At the PBEsol on HSE06 geometries level, platinum on the aluminum site in α-Al2O3 (R-3c, No. 167) (charge 0, spin 1/2, about C1 symmetry, nucleus: Pt with 6 O at 2.00 to 2.19 Å, part of the defect and with the most spin) (remark: transition-metal guests' couplings missed their lab check; the orbital term is left out, and may be large) shows a ¹⁹⁵Pt dipolar hyperfine constant A_dip (A_∥ = A_iso + 2A_dip) of 273 MHz. At the PBEsol on HSE06 geometries level, platinum on the zirconium site in m-ZrO2 (charge +2, spin 1, about C1 symmetry, nucleus: Pt with 6 O at 1.93 to 1.98 Å, part of the defect, 1.96 Å from the atom with the most spin) (remark: transition-metal guests' couplings missed their lab check; a lower, rearranged state exists; the orbital term is left out, and may be large) shows a ¹⁹⁵Pt dipolar hyperfine constant A_dip (A_∥ = A_iso + 2A_dip) of -61.8 MHz. According to PBEsol on HSE06 geometries, platinum on the titanium site in antiferrodistortive SrTiO3 (charge +1, spin 1/2, about C1 symmetry, nucleus: Pt with 6 O at 1.93 to 1.99 Å, part of the defect and with the most spin) (remark: transition-metal guests' couplings missed their lab check; some of the distortion may be the host's own; the orbital term is left out, and may be large) has a ¹⁹⁵Pt dipolar hyperfine constant A_dip (A_∥ = A_iso + 2A_dip) of -177 MHz.